compound  symmetry  case  method  remark  CQ(⁶⁹Ga) [MHz]  atomic spin population (Voronoi partitioning) [electrons]
GaN  -  Fe_{Ga}-H_{i} associate, charge 0, spin 2, about Cs symmetry, nucleus: Ga with 4 N at 1.92 to 1.96 Å, 3.4 Å from the atom with the most spin  DD-PBE0 on HSE06 geometries  -  -5.47  0.011
beta-Ga2O3  C2/m  O_{i}-O_{i} associate, charge -1, spin 1/2, about Ci symmetry, nucleus: Ga with 6 O at 1.93 to 2.13 Å, 2.6 Å from the atom with the most spin, mean of 2 alike  DD-PBE0 on HSE06 geometries  this charge is never the stable one  14.8  -0.002